DFT results

Calculations on the reaction O-H* + SnCl4 → O-SnCl3* + HCl (first ligand exchange) on α-cristobalite SiO2(101) at a hydroxyl coverage of 4.9 nm⁻² (one OH per silanol Si) (1.63 nm² surface cell) with HSE06-D3(BJ)//r2SCAN+rVV10 (remark: not checked against measurements) yield an adsorption energy E_ads of the reactant (negative = exothermic) of -0.69 eV, a reaction energy with reactants and products at infinite separation of 0.17 eV, a ΔE_rxn (separated reactants → separated products, best site found) of 0.18 eV, a reaction energy ΔE_r before product desorption, referenced to the separated reactants of -0.23 eV and a desorption energy of the gaseous byproduct of 0.40 eV.